Simulation summary

Formula & Symmetry & Case & Theory & Remark & Result \\
\hline
gallium arsenide & F$\bar{4}$3m & Bi_As at the (111) intrinsic stacking fault, charge 0, relative to its site in the bulk & PBEsol on rescaled r2SCAN geometries (VASP) & not checked against measurements & site energy E$_{site}$ in hexagonal (ABA) stacking at a distance of 0.4 Å from the central plane of the fault in the anion-face direction -0.031 eV; segregation energy in a hexagonally stacked layer 2.9 Å from the fault centre towards the cation face -0.025 eV \\
silicon & Fd$\bar{3}$m & helium interstitial at a coherent twin boundary (CTB) lying on (111), charge 0, relative to its lowest site in the bulk & PBEsol on rescaled r2SCAN geometries (VASP) & not checked against measurements & site energy ΔE for 6-fold Si coordination, 0.0 Å from the central plane of the planar defect -0.300 eV \\
indium phosphide & F$\bar{4}$3m & Bi replacing P at the coherent twin interface with (111) twin plane, a rotation twin, charge 0, relative to its site in the bulk & r2SCAN (VASP) & not checked against measurements & segregation energy in a hexagonally stacked layer 1.3 Å from the fault centre towards the cation face -0.009 eV; E$_{site}$ (cubic stacking, 2.1 Å from the fault midplane toward the anion face) 0.001 eV; site energy ΔE in a cubic stacking environment, 4.7 Å from the centre of the planar defect towards the cation-terminated face -0.001 eV; E$_{site}$ (cubic stacking, 5.6 Å from the fault midplane toward the anion face) 0.000 eV \\
gallium antimonide & F$\bar{4}$3m & boron on a gallium site at an antiphase domain boundary lying on (110), charge 0, relative to its site in the bulk & r2SCAN (VASP) & not checked against measurements & site energy ΔE with a coordination shell of 1 Ga and 3 Sb, 1.0 Å from the central plane of the planar defect -0.230 eV; site energy ΔE for 4-fold Sb coordination, 3.3 Å from the central plane of the planar defect -0.006 eV; site energy ΔE for 4-fold Sb coordination, 5.4 Å from the central plane of the planar defect -0.015 eV \\